At the r2SCAN level, Sr₃Co₂Ni₄P₆ in Immm, No. 71 shows a shear elastic modulus of 39 GPa and a Young's modulus of 102 GPa.
At the r2SCAN+rVV10 level, Sc₂Ge₂NF₁₃ in P1̄, No. 2 shows a shear elastic modulus of 24 GPa and a Young's modulus of 58 GPa.
According to PBEsol, Co₃Al₂ in I4/mmm, No. 139 has a shear elastic modulus of 103 GPa and a Young's modulus of 261 GPa.
According to r2SCAN+U, CdFe₄V₂O₁₂ in Cmce, No. 64 has a shear elastic modulus of 40 GPa and a Young's modulus of 109 GPa.
According to r2SCAN, La₁₂Fe₆Sn in Im3̄, No. 204 has a shear elastic modulus of 14 GPa and a Young's modulus of 37 GPa.
According to r2SCAN+rVV10, chromium disulfide (CrS₂) in I4̄2d, No. 122 has a shear elastic modulus of 12 GPa and a Young's modulus of 31 GPa.
At the r2SCAN level, Mg₅VO₆ in R3̄m, No. 166 shows a shear elastic modulus of 119 GPa and a Young's modulus of 289 GPa.
At the r2SCAN+U+rVV10 level, NaNi₃O₆ in I4₁/amd, No. 141 shows a shear elastic modulus of 41 GPa and a Young's modulus of 113 GPa.
At the r2SCAN+rVV10 level, CuFe₂GeC₂O₄F₁₂ in Pmna, No. 53 shows a shear elastic modulus of 27 GPa and a Young's modulus of 70 GPa.
According to r2SCAN+U, Fe₂Ti₂O₇ in C2/m, No. 12 has a shear elastic modulus of 82 GPa and a Young's modulus of 217 GPa.
At the r2SCAN level, KCaFeRu₃P₄ in Pmm2, No. 25 shows a shear elastic modulus of 47 GPa and a Young's modulus of 117 GPa.
According to r2SCAN, RbRaAs in Pnma, No. 62 has a shear elastic modulus of 8 GPa and a Young's modulus of 22 GPa.
According to r2SCAN, VPd5Te in P4/mmm has a shear elastic modulus of 48 GPa and a Young's modulus of 130 GPa.
According to r2SCAN, FeAl₃Si₂ in Pbcn, No. 60 has a shear elastic modulus of 90 GPa and a Young's modulus of 217 GPa.
According to r2SCAN, Sc7Nb2B6O6 in P-3m1 has a shear elastic modulus of 148 GPa and a Young's modulus of 362 GPa.
According to PBEsol, V₄AlC₄ in I4/m, No. 87 has a shear elastic modulus of 150 GPa and a Young's modulus of 374 GPa.
At the r2SCAN level, ordered Sc₀.₇₅Al₀.₂₅N in R3̄m, No. 166 shows a shear elastic modulus of 159 GPa and a Young's modulus of 386 GPa.
According to r2SCAN+rVV10, chalcopyrite BeGeAs₂ has a shear elastic modulus of 59 GPa and a Young's modulus of 141 GPa.
At the r2SCAN+U level, Sc₂CrMoN₄ in Cc, No. 9 shows a shear elastic modulus of 168 GPa and a Young's modulus of 404 GPa.
According to r2SCAN, Ni₅SbS₂ in I4/mmm, No. 139 has a shear elastic modulus of 23 GPa and a Young's modulus of 59 GPa.
At the r2SCAN+rVV10 level, Tl₂Cd₃Te₄ in P3̄m1, No. 164 shows a shear elastic modulus of 12 GPa and a Young's modulus of 32 GPa.
At the r2SCAN level, β-diniobium nitride shows a shear elastic modulus of 135 GPa and a Young's modulus of 348 GPa.
According to r2SCAN, dicobalt nitride (Co₂N) in Pn3̄m, No. 224 has a shear elastic modulus of 18 GPa and a Young's modulus of 52 GPa.
At the r2SCAN level, Co2TaGe in I4/mmm shows a shear elastic modulus of 61 GPa and a Young's modulus of 167 GPa.
According to r2SCAN, Ti₂Fe₂RhSn in P3̄m1, No. 164 has a shear elastic modulus of 85 GPa and a Young's modulus of 215 GPa.
According to r2SCAN, barium hexaboride (BaB₆) in Pm3̄m, No. 221 has a shear elastic modulus of 139 GPa and a Young's modulus of 319 GPa. Measurements on BaB6 (Pm-3m) find a Young's modulus of 385 GPa (CaB6 type).
According to r2SCAN, Zr₃NbWMoB₂N₄ in Amm2, No. 38 has a shear elastic modulus of 177 GPa and a Young's modulus of 441 GPa.
At the r2SCAN level, V2PdAu2 in C2/m shows a shear elastic modulus of 67 GPa and a Young's modulus of 174 GPa.
According to r2SCAN, TiW₇ in P4/mmm, No. 123 has a shear elastic modulus of 134 GPa and a Young's modulus of 347 GPa.
According to r2SCAN, Y₆MnTe₂ in P6̄2m, No. 189 has a shear elastic modulus of 32 GPa and a Young's modulus of 81 GPa.
According to r2SCAN, Cr₂MnGaC in P4/mmm, No. 123 has a shear elastic modulus of 77 GPa and a Young's modulus of 190 GPa.
According to r2SCAN+U, Ca₃Mg₂Fe(CO₃)₆ in P1̄, No. 2 has a shear elastic modulus of 42 GPa and a Young's modulus of 111 GPa.